Calculated properties

When VMoCr2C2 (space group No. 6) is calculated with r²SCAN, the near-Fermi-level density of states (DOS, window half-width ≈ 0.2 eV) is 0.712 states/eV per atom, the VRH shear modulus G is 151.4 GPa, the E_Hill is 385.8 GPa, the ν_VRH is 0.274, the speed of sound (longitudinal, polycrystalline) is 8.241 km/s and the polycrystalline transverse sound velocity is 4.599 km/s.